When the BaSi4O9 (10-10) surface (space group P321) (terminated by O over SiO, from the bulk band edges) is calculated with r2SCAN, the ionization potential is 8.25 eV. We ran r2SCAN on Al and Pd on each other's sites in Ti6PdAl3 (space group P21/m) (charge: 0) and found that its antisite pair formation energy (nearby sites) is -0.11 eV. When the CaScS2F (111) surface (space group P4/nmm) (terminated by Ca over S) is calculated with r2SCAN, the surface energy σ is 0.58 J/m2. When RbCd3Br7 (space group C2/m) is calculated with r2SCAN+rVV10, the energy above hull (E_hull) is 69 meV/atom, the E_coh is 2.55 eV/atom and the mass per unit volume is 4.94 g/cm^3.